Crystal & Space group & Method & Result \\
\hline
K$_2$La$_2$PaSe$_6$ & No. 12 & r2SCAN+rVV10 & magnetisation 0.031 T \\
Sr$_8$Sn$_2$Ge & No. 12 & r2SCAN meta-GGA & magnetisation 0.10 T; spin polarisation at Fermi level 70 % \\
YAgSi & No. 189 & r2SCAN meta-GGA & bulk modulus 94 GPa \\
Sc$_2$AgIn & No. 225 & r2SCAN meta-GGA & volume 21.3 Å³/atom \\